First-principles data

Q: What does optB86b-vdW give for Pt2TiCu9 [P4/mmm, tetragonal]?
A: The DOS within ~0.4 eV of E_F is 0.612 states/eV per atom.

Q: What does DFT-PBEsol give for CrTaNb2N4 [R-3m, rhombohedral] (remark: doubtful)?
A: The net magnetic moment μ is 0.3 μ_B/atom.